Calculated properties

Ca4Sn2Se5S [C2] by r²SCAN -> mean distance from S to its 6 nearest neighbours 2.927 Å, mean distance from Se to its 6 nearest neighbours 2.984 Å